First-principles data

Compound	Symmetry	System	Theory	Result	measured
La3B2C2N2	C2/m	-0.5% biaxial strain in the (100) plane	r²SCAN	V/N 15.8 Å3/atom	-
beta-ZrSi	Cmcm	+0.75% uniaxial strain along [100]	HSE	theoretical band gap E_g 0.00 eV	unstrained ZrSi (B27, Pnma): band gap = 0 eV (metallic, no gap)